hexagonal WNbTe4 (space group P-6m2, #187)
functional: optB88-vdW
remark: without LO-TO splitting
highest optical phonon frequency at Γ: 242 cm⁻¹

ZnCuSn2O6 (space group Cm)
functional: MACE-MPA-0+D3(BJ) (machine-learned potential)
remark: doubtful: it relaxed to a cell whose proportions differ from the given one's by over 8%; without LO-TO splitting
highest optical phonon frequency at Γ: 615 cm⁻¹

CdHgSeTe (space group R3m)
functional: DFT-PBEsol
remark: without LO-TO splitting
highest optical phonon frequency at Γ: 160 cm⁻¹

alpha-Ti (space group P63/mmc)
functional: MACE-MPA-0 (machine-learned potential)
remark: without LO-TO splitting
highest optical phonon frequency at Γ: 115 cm⁻¹